DFT (PBE) predicts that Ti3Sb in I4/mcm has a formation energy of -0.3 eV per atom. DFT (r2SCAN) gives Cs2KOsO6 in #12 a formation energy of -1.5 eV per atom.